First-principles data

manganese selenite (Pnma); DFT-r2SCAN; compression modulus 88 GPa
Ba2Nb2TeO10 (Pbca); r2SCAN+rVV10; compression modulus 87 GPa
YTi4N4 (I4/m); DFT-r2SCAN; compression modulus 212 GPa
SrAl2As2 (P63/mmc); DFT-r2SCAN; compression modulus 61 GPa
cuspidine-type La4Ga2O9; r2SCAN+rVV10; compression modulus 117 GPa
Zr3ZnO (Cmcm); DFT-r2SCAN; compression modulus 143 GPa
Y16Mo15O48Te (P-1); r2SCAN+U; compression modulus 175 GPa
Pt8Te (I4/mmm); DFT-r2SCAN; compression modulus 236 GPa
MoMn3B4 (Pm); DFT-r2SCAN; compression modulus 242 GPa
Sc2Rh5SiB2 (P4/mbm); DFT-r2SCAN; compression modulus 226 GPa
InSbTe4 (C2/m); r2SCAN+rVV10; compression modulus 46 GPa
Cu8Ge (I4/mmm); r2SCAN+rVV10; compression modulus 163 GPa
LiLaSb (P-6m2); r2SCAN+rVV10; compression modulus 54 GPa
AlGePo (R-3m); r2SCAN+rVV10; compression modulus 31 GPa
GaBi2Te (P4/mmm); r2SCAN+rVV10; compression modulus 50 GPa
Sc3HgN (Pm-3m); DFT-r2SCAN; compression modulus 121 GPa
Sc2AuZn (P4/mmm); r2SCAN+rVV10; compression modulus 104 GPa
Ba7ZrTa16O48 (P1); DFT-PBEsol; compression modulus 77 GPa
AgMg2GaSe4 (I-42m); r2SCAN+rVV10; compression modulus 55 GPa
NaFeN (P63mc); DFT-r2SCAN; compression modulus 62 GPa
Ba4Au7SbF32 (P1); DFT-r2SCAN; compression modulus 26 GPa
Ag3TeS (P-1); r2SCAN+rVV10; compression modulus 37 GPa
Ca6Ge2O (P21/c); DFT-r2SCAN; compression modulus 36 GPa
BaInF5 (P21/c); DFT-r2SCAN; compression modulus 47 GPa
CuGa31Sb8As24 (R3m); r2SCAN+rVV10; compression modulus 69 GPa
Hf6ON2 (P-31m); r2SCAN+rVV10; compression modulus 193 GPa
Fe2Co2Ge (R-3m); DFT-r2SCAN; compression modulus 183 GPa
NbMo2O6 (P42/mnm); DFT-PBEsol; compression modulus 242 GPa
Li4MnNbW2O12 (P1); DFT-r2SCAN; compression modulus 122 GPa
Ba3Ir2O7 (I4/mmm); DFT-r2SCAN; compression modulus 140 GPa
Hf2Te (P4/nmm); r2SCAN+rVV10; compression modulus 51 GPa
τ7-Fe2Al3Si3; DFT-r2SCAN; compression modulus 156 GPa